Simulation summary

Within PBE+D3(BJ), Mg5Sn2O7 (C2/m, no. 12) (remark: doubtful) is found to have a direction-averaged hole mass m_h (harmonic mean) of 1.355 m0.